Within r2SCANh, Cu₃AuTiTe₄ (P4̄3m) is found to have a calculated band gap Eg of 1.41 eV.
Within HSE06, Sr₂MgO₂Br₂ (I4/mmm) is found to have a calculated band gap Eg of 5.40 eV.
CdZn₈O₈(OH)F (Cmc2₁) was studied in HSE06+D3, where its calculated band gap Eg equals 1.98 eV.
Within r2SCAN, PaNi5 (F-43m) is found to have a calculated band gap Eg of 0.00 eV.
Within HSE06, ZrSe₂ (P3̄m1) is found to have a calculated band gap Eg of 1.12 eV. In the lab, ZrSe2 (P-3m1) shows an optical gap of 1.2 eV (C6 (CdI2 type), 298 K).
weberite-type La₃TaO₇ was studied in r2SCANh, where its calculated band gap Eg equals 4.86 eV. Measurements on it find a band gap of 4.6 eV (orthorhombic weberite).
YNiSi (P6₃/mmc) was studied in r2SCAN, where its calculated band gap Eg equals 0.00 eV.
CdGeO₃ perovskite (Pnma) was studied in HSE06, where its calculated band gap Eg equals 2.94 eV.
Within HSE06, CsSbSe₂ (P2₁/c) is found to have a calculated band gap Eg of 1.92 eV.
Within HSE06, BaCuInS₃ (Cmcm) is found to have a calculated band gap Eg of 1.45 eV.
Within r2SCAN+rVV10, Bi₂NiO₄ (P4/ncc) is found to have a calculated band gap Eg of 0.16 eV.
Within optB86b-vdW, SnGeSeS (Pmc2₁) is found to have a calculated band gap Eg of 0.80 eV.
MgIn₆Ti(BO₃)₈ (R3̄) was studied in HSE06, where its calculated band gap Eg equals 4.16 eV.
Within HSE06, Lu₂Sn₂O₇ (Fd3̄m) is found to have a calculated band gap Eg of 4.39 eV.
Within HSE06, Ba₂GeO₄ (Pna2₁) is found to have a calculated band gap Eg of 5.74 eV.
BaSrV₄N₈ (P3̄1m) was studied in r2SCAN, where its calculated band gap Eg equals 1.60 eV.
Mg₃Zn₁₅Ge₂F₄₀ (P1̄) was studied in HSE06, where its calculated band gap Eg equals 4.44 eV.
Within HSE06, Ba2ZnO2Te (P4/mmm) is found to have a calculated band gap Eg of 0.88 eV.
Within r2SCAN, Sm₆Ni₁₆AlSi₆ (Fm3̄m) (remark: 4f levels left out) is found to have a calculated band gap Eg of 0.00 eV.
Within HSE06, BaPd₃S (Pm3̄m) is found to have a calculated band gap Eg of 0.23 eV.
SrGa₂O₄ (P2₁/c) was studied in HSE06, where its calculated band gap Eg equals 4.92 eV. When SrGa2O4 (phase not stated) is measured, the optical gap is 4.7 eV (optical absorption).
Within r2SCAN, Ti₆In₂Al₂N₃ (R3̄m) is found to have a calculated band gap Eg of 0.00 eV.
Within r2SCAN+rVV10, AsTe3 (R-3) is found to have a calculated band gap Eg of 0.00 eV.
CuHgBe2AlTe5 (C222) was studied in HSE06, where its calculated band gap Eg equals 1.89 eV.